{"formula": "Hf1 O2", "sg": "Pca21, #29", "case": "complex formed by a N dopant on an O site and a Ta dopant on a Hf site, charge +1, at a 3-fold site of O, C1 symmetry, atom: the defect's N, with 1 Ta, 2 Hf and 4 O as neighbours", "xc": "r2SCAN meta-GGA", "Einstein frequency along the stiffest axis (all other atoms fixed) [cm^-1]": 684, "Einstein-oscillator wavenumber ν̃_E for one atom vibrating along its second-stiffest axis in an otherwise rigid lattice [cm^-1]": 450, "lowest vibrational wavenumber from the single-atom partial Hessian (all other atoms frozen) [cm^-1]": 364}
{"formula": "wurtzite GaN", "sg": "P63mc", "case": "F on N's site next to Fe on Ga's site, charge +1, Cs symmetry, atom: the defect's F, with 3 Ga as neighbours", "xc": "RPBE at r²SCAN's lattice", "Einstein frequency along the stiffest axis (all other atoms fixed) [cm^-1]": 292}
{"formula": "hafnon (HfSiO4)", "case": "complex formed by an Al dopant on a Si site and a N dopant on an O site, charge +3, C1 symmetry, atom: the defect's N, with 1 O as neighbours", "xc": "r2SCAN meta-GGA", "Einstein frequency along the stiffest axis (all other atoms fixed) [cm^-1]": 1328, "Einstein-oscillator wavenumber ν̃_E for one atom vibrating along its second-stiffest axis in an otherwise rigid lattice [cm^-1]": 271, "lowest vibrational wavenumber from the single-atom partial Hessian (all other atoms frozen) [cm^-1]": 210}
{"formula": "hexagonal BN", "case": "complex formed by an O dopant on a N site and a H interstitial defect, at the measured lattice, charge 0, Cs symmetry, atom: the defect's H, with 1 B as neighbours", "xc": "r2SCAN meta-GGA", "Einstein frequency along the stiffest axis (all other atoms fixed) [cm^-1]": 2564, "Einstein-oscillator wavenumber ν̃_E for one atom vibrating along its second-stiffest axis in an otherwise rigid lattice [cm^-1]": 1125, "lowest vibrational wavenumber from the single-atom partial Hessian (all other atoms frozen) [cm^-1]": 1038}
{"formula": "wurtzite AlN", "sg": "P63mc", "case": "O on N's site next to a vacancy of N, charge -1, Cs symmetry, atom: the defect's O, with 3 Al as neighbours", "xc": "r2SCAN meta-GGA", "Einstein frequency along the stiffest axis (all other atoms fixed) [cm^-1]": 606, "Einstein-oscillator wavenumber ν̃_E for one atom vibrating along its second-stiffest axis in an otherwise rigid lattice [cm^-1]": 509, "lowest vibrational wavenumber from the single-atom partial Hessian (all other atoms frozen) [cm^-1]": 315}
{"formula": "4H-SiC", "case": "complex formed by a S dopant on a C site and a vanadium dopant on a Si site, 4H polytype, charge +1, C3v symmetry, atom: the defect's S, with 3 Si and 1 V as neighbours", "xc": "PBEsol at r²SCAN's lattice", "Einstein frequency along the stiffest axis (all other atoms fixed) [cm^-1]": 392}
{"formula": "O4 Si1 Zr1", "sg": "I41/amd, #141", "case": "complex formed by a La dopant on a Zr site and a P dopant on a Si site, charge -2, C1 symmetry, atom: the defect's P, with 3 O and 1 Si as neighbours", "xc": "PBEsol at r²SCAN's lattice", "Einstein frequency along the stiffest axis (all other atoms fixed) [cm^-1]": 719}
{"formula": "alpha-Al2O3", "case": "complex formed by a C dopant on an Al site and a C dopant on an O site, charge 0, C1 symmetry, atom: one of the defect's two C, with 1 C, 3 Al and 2 O as neighbours", "xc": "r2SCAN meta-GGA", "Einstein frequency along the stiffest axis (all other atoms fixed) [cm^-1]": 1091, "Einstein-oscillator wavenumber ν̃_E for one atom vibrating along its second-stiffest axis in an otherwise rigid lattice [cm^-1]": 644, "lowest vibrational wavenumber from the single-atom partial Hessian (all other atoms frozen) [cm^-1]": 481}
{"formula": "zinc-blende GaP", "sg": "F-43m, #216", "case": "complex formed by a Mg dopant on a Ga site and an O dopant on a P site, charge -2, Cs symmetry, atom: the defect's Mg, with 1 O, 3 P and 1 Ga as neighbours", "xc": "r2SCAN meta-GGA", "Einstein frequency along the stiffest axis (all other atoms fixed) [cm^-1]": 342, "Einstein-oscillator wavenumber ν̃_E for one atom vibrating along its second-stiffest axis in an otherwise rigid lattice [cm^-1]": 251, "lowest vibrational wavenumber from the single-atom partial Hessian (all other atoms frozen) [cm^-1]": 210}
{"formula": "cubic Y2O3", "case": "complex formed by an Al dopant on an Y site and an O self-interstitial, charge 0, C1 symmetry, atom: the defect's O, with 1 O, 1 Al and 2 Y as neighbours", "xc": "r2SCAN meta-GGA", "Einstein frequency along the stiffest axis (all other atoms fixed) [cm^-1]": 637, "Einstein-oscillator wavenumber ν̃_E for one atom vibrating along its second-stiffest axis in an otherwise rigid lattice [cm^-1]": 431, "lowest vibrational wavenumber from the single-atom partial Hessian (all other atoms frozen) [cm^-1]": 246}
{"formula": "zinc-blende CdTe", "sg": "F-43m, #216", "case": "complex formed by a Cl dopant on a Te site and a P dopant on a Te site, charge 0, Cs symmetry, atom: the defect's Cl, with 3 Cd as neighbours", "xc": "r2SCAN meta-GGA", "Einstein frequency along the stiffest axis (all other atoms fixed) [cm^-1]": 127, "Einstein-oscillator wavenumber ν̃_E for one atom vibrating along its second-stiffest axis in an otherwise rigid lattice [cm^-1]": 122, "lowest vibrational wavenumber from the single-atom partial Hessian (all other atoms frozen) [cm^-1]": 89}